Within DFT-LDA, Pb substituting for Ge in hexagonal-diamond Ge in P63/mmc (1 in 48) (remark: doubtful: it includes the strain energy of another functional's geometry) is found to have a substitution energy E_sub of 0.9 eV.
the LaGa3(001) surface in C2/m, no. 12 (20.8 Å film) was studied in GGA-PBEsol, where its theoretical bandgap energy equals 0.0 eV.
Within N12, a molybdenum dopant on a chromium site in Sc2CrIr5B2 in P4/mbm, no. 127 (1 in 4) (remark: doubtful: it includes the strain energy of another functional's geometry) is found to have a substitution energy E_sub of 0.2 eV.
Within PET-OMat-S (machine-learned potential), SrAg2Zn in R-3m, no. 166 is found to have a lowest zone-center optical phonon frequency (negative if imaginary) of 37.52 1/cm.
Ba2Au2Sn in Immm, no. 71 was studied in r2SCAN meta-GGA, where its heat of formation equals -0.8 eV per atom.
V3C in Cmcm, no. 63 was studied in r2SCAN meta-GGA, where its density of states N(E) averaged over approximately E_F ± 0.4 eV equals 0.523 states/eV per atom.
Within HSE06 hybrid DFT, a scandium dopant on a titanium site (next to 4 Cu and 4 Ru) in Ti4Ru3Cu in Pmmm, no. 47 (1 in 16) is found to have a substitution energy E_sub of 0.2 eV.
Within GGA-PBEsol, ordered Ga0.4Al0.6Sb0.4P0.6 in Cm, no. 8 is found to have a heat of formation of -0.3 eV per atom.
Within GGA-PBEsol, Sc6Sb3AsSe2 in C2/m, no. 12 is found to have a Debye characteristic temperature from elastic data of 350.4 K.
A chlorine dopant on a tellurium site (6-fold site) in Nb3Te4 in P6_3/m, no. 176 (1 in 16) was studied in WC (remark: doubtful: it includes the strain energy of another functional's geometry), where its substitution energy E_sub equals -0.3 eV.
Within DFT-LDA, a neutral hafnium vacancy defect (site 1 of 2) in ScHf2ZrN4 in P2/m, no. 10 (32-atom cell) is found to have a density of states N(E) averaged over approximately E_F ± 0.4 eV of 0.238 states/eV per atom.
Within r2SCAN meta-GGA, a neutral tin vacancy defect (next to 1 Ge and 3 Sn) in ordered Sn0.375Ge0.375Si0.25 in R3m, no. 160 (32-atom cell) is found to have a mean outward relaxation of the nearest neighbours around the defect of -0.526 Å and a max. displacement of host atoms of 0.565 Å.
Within GGA-PBEsol, the Pd2Sn4Sb(10-11) surface in R-3m, no. 166 (7.7 Å film) is found to have a density of states N(E) averaged over approximately E_F ± 0.2 eV of 0.499 states/eV per atom.
Within GGA-PBEsol, CsKPdH4 in I-4m2, no. 119 is found to have an atomic volume of 21 Å³/atom.
the ZrNb2Mo(110) surface in P4/mmm, no. 123 (4.6 Å film) was studied in HSE06 hybrid DFT, where its theoretical bandgap energy equals 0.0 eV.
A rhenium dopant on a manganese site (next to 2 Co, 4 Fe and 6 Mn) in Mn2FeCo in Pmm2, no. 25 (1 in 16) was studied in SevenNet-0 (machine-learned potential), where its substitution energy E_sub equals 0.0 eV.